Computed values

| compound | space group | case | method | WF [eV] |
|---|---|---|---|---|
| LaIr2GaSi | P4/nmm | (001) facet, outermost layer half a layer of La, subsurface Si | DFT (r2SCAN) | 2.29 |
| BaAuGa | P2_13 | (100) facet, outermost layer Au, subsurface Ba | DFT (r2SCAN) | 2.75 |